DFT results

formula & case & method & remark & apparent barrier (transition state vs. separated reactants) [eV] & activation barrier from the adsorbed state [eV] \\
\hline
hydroxylated monoclinic ZrO2(-111), with 4.5 bridging OH per nm² & reaction [C4H9S]* + Ru(tmm)(CO)3 → [C4H9S]Ru(tmm)(CO)2* + CO (Ru(tmm)(CO)3 = tricarbonyl(trimethylenemethane)ruthenium) at a full inhibitor layer of butanethiol (bound by BuSH + OH* → C4H9S* + H2O; 3.0 per nm²), less one molecule per cell,, 1.33 nm² cell & ωB97M-V//r2SCAN+rVV10 & not checked against measurements; an unconfirmed saddle & 0.56 & 1.62 \\